compound; system; theory; remark; fracture-surface segregation energy of a solute from a substitutional site in bulk Ir to the Si3N4 fracture surface, negative if bound [eV]
phosphorus at the coincidence-lattice interface of iridium (111) with the (0001) face of β-phase Si3N4; one solute atom per 1.60 nm², matched at 25:3 surface cells, rotated by 30°, Si3N4 strained by 3.2% and 3.2%; r2SCAN meta-GGA; "not checked against measurements; an idealized interface, with no sites tried inside the Si3N4; the fracture surfaces are metastable; includes a transfer of charge that parted faces wouldn't have"; -1.42